Calculated properties

HSE06 on r²SCAN geometries predicts that an O atom (bonded to 1 In, 1 Ga and 2 Zn at 1.88 to 2.21 Å) in amorphous InGaZnO4 of low density (5.53 g/cm³) (defect-free, quenched sample 5) (remark: such values missed their lab check; a learned potential made the glass) has a C_Q(¹⁷O) of -1.66 MHz.